First-principles data

We ran HSEsol, of the electrons alone, at long wavelengths on Sr<sub>2</sub>CdO<sub>2</sub>Cl<sub>2</sub> (#12) and found that its optical anisotropy Δn is 0.024 and its refr. index is 1.798.

When V<sub>2</sub>Sb<sub>24</sub>O<sub>41</sub> (#16) is calculated with r2SCAN, of the electrons alone, at long wavelengths, the optical anisotropy Δn is 0.052 and the refr. index is 2.358.

We ran r2SCAN, of the electrons alone, at long wavelengths on BaV<sub>2</sub>O<sub>6</sub> (#21) and found that its optical anisotropy Δn is 0.080 and its refr. index is 1.898.

We ran r2SCANh, of the electrons alone, at long wavelengths on CaCdO2 (P4/mmm) and found that its optical anisotropy Δn is 0.006 and its refr. index is 2.079.

When B3 MgTe is calculated with r2SCAN, of the electrons alone, at long wavelengths, the optical anisotropy Δn is 0.000 and the refr. index is 2.227.

We ran PBE0, of the electrons alone, at long wavelengths on MgHfO<sub>3</sub> (#161) and found that its optical anisotropy Δn is 0.021 and its refr. index is 1.911.

When Y<sub>2</sub>Te<sub>4</sub>O<sub>11</sub> (#15) is calculated with r2SCANh, of the electrons alone, at long wavelengths, the optical anisotropy Δn is 0.269 and the refr. index is 2.045.

We ran r2SCANh, of the electrons alone, at long wavelengths on ilmenite-type CaSnO<sub>3</sub> and found that its optical anisotropy Δn is 0.079 and its refr. index is 1.854.

We ran r2SCANh, of the electrons alone, at long wavelengths on Li<sub>2</sub>MgGeO<sub>4</sub> (#31) and found that its optical anisotropy Δn is 0.029 and its refr. index is 1.653.

When Mg<sub>2</sub>HgF<sub>6</sub> (#136) is calculated with r2SCAN, of the electrons alone, at long wavelengths, the optical anisotropy Δn is 0.028 and the refr. index is 1.528.

When tetragonal PbWO<sub>4</sub> is calculated with r2SCANh, of the electrons alone, at long wavelengths, the optical anisotropy Δn is 0.056 and the refr. index is 2.095. Experimentally, it has a size of the birefringence of 0.08 (stolzite, at 589 nm) and a refractive index of 2.3 (single crystal).

When chalcopyrite CuGaTe2 (I-42d) is calculated with HSE06+D3, of the electrons alone, at long wavelengths, the optical anisotropy Δn is 0.010 and the refr. index is 3.069. In experiments on it, the refractive index is 3.3 (chalcopyrite).

We ran r2SCAN, of the electrons alone, at long wavelengths on Ba<sub>4</sub>Ti<sub>3</sub>O<sub>10</sub> (#139) and found that its optical anisotropy Δn is 0.049 and its refr. index is 2.316.

We ran r2SCAN, of the electrons alone, at long wavelengths on ordered Cd<sub>0.5</sub>Zn<sub>0.5</sub>SiP<sub>2</sub> (#82) and found that its optical anisotropy Δn is 0.006 and its refr. index is 3.103.

We ran r2SCAN, of the electrons alone, at long wavelengths on KVTeO<sub>6</sub> (#163) and found that its optical anisotropy Δn is 0.575 and its refr. index is 1.988.

When NaTaN<sub>2</sub> (#8) is calculated with HSE06, of the electrons alone, at long wavelengths, the optical anisotropy Δn is 0.948 and the refr. index is 2.619.

We ran HSE06, on the structure from r2SCAN+U, of the electrons alone, at long wavelengths on BaSr<sub>2</sub>Y<sub>2</sub>Cu<sub>2</sub>PtO<sub>10</sub> (#8) and found that its optical anisotropy Δn is 0.155 and its refr. index is 2.047.

When Sr<sub>3</sub>Sc<sub>4</sub>O<sub>9</sub> (#146) is calculated with r2SCANh, of the electrons alone, at long wavelengths, the optical anisotropy Δn is 0.041 and the refr. index is 1.955.

We ran r2SCAN, of the electrons alone, at long wavelengths on Ga3SiCN3 (Pm) and found that its optical anisotropy Δn is 0.046 and its refr. index is 2.366.

We ran PBE0, of the electrons alone, at long wavelengths on B2 CaTe and found that its optical anisotropy Δn is 0.000 and its refr. index is 2.711.

When CsPbLaF6 (I4mm) is calculated with PBE0, of the electrons alone, at long wavelengths, the optical anisotropy Δn is 0.034 and the refr. index is 1.567.

We ran PBEsol+U, on the structure from r2SCAN+U, of the electrons alone, at long wavelengths on Nb-1212 (Sr<sub>2</sub>GdCu<sub>2</sub>NbO<sub>8</sub>) (#140) and found that its optical anisotropy Δn is 0.431 and its refr. index is 2.550.

We ran r2SCAN, of the electrons alone, at long wavelengths on orthorhombic SiAs<sub>2</sub> and found that its optical anisotropy Δn is 0.459 and its refr. index is 3.202.

We ran r2SCAN, of the electrons alone, at long wavelengths on SiC<sub>4</sub>N<sub>4</sub>H<sub>10</sub> (#4) and found that its optical anisotropy Δn is 0.107 and its refr. index is 1.493.